First-principles data

At the PBE level, the tetragonal Mg2Zn (101) surface (I4/mmm, #139) (12.4 Å thin film) (remark: doubtful) shows a DOS near E_F (about ±0.2 eV) of 0.422 states/eV per atom. According to PBE+D3(BJ), a (010) slab of ordered Cs0.5Rb0.5 (film thickness ~13 Å, plane indexed on the ordered lattice, Ba replacing the outermost Cs atoms) has a DOS near E_F (about ±0.2 eV) of 1.574 states/eV per atom. According to optB86b-vdW, the B1 ZrN (001) surface (6.8 Å thin film) has a DOS near E_F (about ±0.2 eV) of 0.379 states/eV per atom. According to r2SCAN+D3(BJ), the orthorhombic ordered ZrSi0.5Ge0.5 (100) surface (Pmn2_1, #31) (9.6 Å thin film) has a DOS near E_F (about ±0.2 eV) of 0.312 states/eV per atom. At the LDA level, the (10-10) surface of Hf2TiC3 (P-3m1) (5.5 Å film) shows a DOS near E_F (about ±0.2 eV) of 0.526 states/eV per atom. At the r2SCAN+D3(BJ)-ATM level, the rhombohedral Ti2CN (11-20) surface (R-3m, #166) (7.5 Å thin film) shows a DOS near E_F (about ±0.2 eV) of 0.316 states/eV per atom. According to PBE, a (110) film of Al (about 7 Å thick, with Ag for the outermost Al) has a DOS near E_F (about ±0.2 eV) of 0.345 states/eV per atom. According to WC, the (010) surface of Nb2AsP (Imm2) (15.3 Å film) has a DOS near E_F (about ±0.2 eV) of 0.444 states/eV per atom. According to PBEsol, the tetragonal Hf2Au (001) surface (I4/mmm, #139) (17.3 Å thin film) has a DOS near E_F (about ±0.2 eV) of 1.075 states/eV per atom. At the r²SCAN level, a (100) slab of NbWO4 (t_film ≈ 11 Å, surface ∥ parent {110}_tet, S replacing the outermost O) shows a DOS near E_F (about ±0.2 eV) of 0.501 states/eV per atom. According to LDA, the orthorhombic Co2Cu2Al (110) surface (Imm2, #44) (8.3 Å thin film) has a DOS near E_F (about ±0.2 eV) of 0.802 states/eV per atom, a spin polarisation of the electronic states near the Fermi level of -48.50 % and a largest local spin magnetic moment μ_spin of 1.501 μ_B. According to PBEsol, the rhombohedral MnFePtNi (11-20) surface (R3m, #160) (6.7 Å thin film) (remark: not the ground state) has a DOS near E_F (about ±0.2 eV) of 1.111 states/eV per atom, a spin polarisation of the electronic states near the Fermi level of -6.35 % and a largest local spin magnetic moment μ_spin of 3.847 μ_B. At the PBEsol level, the tetragonal Ta2NbC3 (001) surface (I4/mmm, #139) (13.3 Å thin film) shows a DOS near E_F (about ±0.2 eV) of 0.293 states/eV per atom. According to LDA, rutile VO2 (P4_2/mnm, #136) has a DOS near E_F (about ±0.2 eV) of 0.573 states/eV per atom, a spin polarisation of the electronic states near the Fermi level of 65.19 % and a largest local spin magnetic moment μ_spin of 0.914 μ_B. According to PBEsol, a (100) film of InBi (about 12 Å thick, with As for the outermost Bi) (remark: doubtful) has a DOS near E_F (about ±0.2 eV) of 0.269 states/eV per atom. At the vdW-DF-cx level, the tetragonal Zr2Si (101) surface (I4/mcm, #140) (4.1 Å thin film) shows a DOS near E_F (about ±0.2 eV) of 1.045 states/eV per atom. At the RPBE level, a (100) slab of ordered PtGe0.5Si0.5 (t_film ≈ 8 Å, surface ∥ parent {110}_tet) shows a DOS near E_F (about ±0.2 eV) of 0.279 states/eV per atom. According to revPBE, tetragonal CoNiSi4 (P4/mmm, #123) has a DOS near E_F (about ±0.2 eV) of 0.184 states/eV per atom. According to PBE+D3(BJ), a 2D sheet of rhombohedral NbS2 (R-3m, #166) (thickness of 3 layers) has a DOS near E_F (about ±0.2 eV) of 0.573 states/eV per atom. At the PBE level, the (11-20) surface of NiAs-type VP (P63/mmc) (11.0 Å film) shows a DOS near E_F (about ±0.2 eV) of 0.896 states/eV per atom. According to PBE, orthorhombic NiCu2 (Immm, #71) (remark: doubtful) has a DOS near E_F (about ±0.2 eV) of 0.588 states/eV per atom. At the MS2 level, Lu (P63/mmc) shows a DOS near E_F (about ±0.2 eV) of 1.704 states/eV per atom and a Fermi velocity averaged over the Fermi surface of 2.947 10⁵ m/s. At the PBEsol level, the orthorhombic HfZr2N3 (010) surface (Immm, #71) (6.8 Å thin film) shows a DOS near E_F (about ±0.2 eV) of 0.322 states/eV per atom. According to LDA, TiPtSi2 (Pmn21) has a DOS near E_F (about ±0.2 eV) of 0.381 states/eV per atom. At the PBEsol level, the cubic ZrC (001) surface (4.7 Å thin film) (remark: doubtful) shows a DOS near E_F (about ±0.2 eV) of 0.109 states/eV per atom. At the LDA level, the (0001) surface of Mn3Ga (P63/mmc) (6.1 Å film) shows a DOS near E_F (about ±0.2 eV) of 1.396 states/eV per atom, a spin polarisation of the electronic states near the Fermi level of 15.27 % and a largest local spin magnetic moment μ_spin of 0.285 μ_B. At the PBE+D4 level, the (100) surface of InAg3 (I4/mmm) (8.4 Å film) (remark: doubtful: the k-mesh, or the interpolation on it, may be too coarse) shows a DOS near E_F (about ±0.2 eV) of 0.369 states/eV per atom. According to PBE, the orthorhombic VW2Ge2Si4 (010) surface (Fmmm, #69) (15.9 Å thin film) has a DOS near E_F (about ±0.2 eV) of 0.544 states/eV per atom. According to PBEsol, the Fe2P-type Pd2Ge (10-10) surface (5.8 Å thin film) has a DOS near E_F (about ±0.2 eV) of 0.337 states/eV per atom. According to r²SCAN, the orthorhombic VWN2 (100) surface (Imm2, #44) (5.6 Å thin film) has a DOS near E_F (about ±0.2 eV) of 0.657 states/eV per atom. At the PBE level, the monoclinic RuCoSi2 (100) surface (P2_1, #4) (13.7 Å thin film) shows a DOS near E_F (about ±0.2 eV) of 0.517 states/eV per atom, a spin polarisation of the electronic states near the Fermi level of -8.68 % and a largest local spin magnetic moment μ_spin of 0.528 μ_B. At the PBE level, rhombohedral KTiS2 (R-3m, #166) shows a DOS near E_F (about ±0.2 eV) of 0.445 states/eV per atom, a Fermi velocity averaged over the Fermi surface of 1.961 10⁵ m/s, a spin polarisation of the electronic states near the Fermi level of 59.69 % and a largest local spin magnetic moment μ_spin of 0.674 μ_B.